BaCrF6 [R-3m], +0.5% biaxial strain in the (0001) plane by DFT (PBEsol) → density of states within about 0.2 eV of the Fermi level 0.915 states/eV per atom, spin polarisation near the Fermi level 100 %, largest spin moment on one atom 1.695 μB, energy relative to the unstrained cell 0.275 meV/atom, mean in-plane stress, positive in tension 0.559 GPa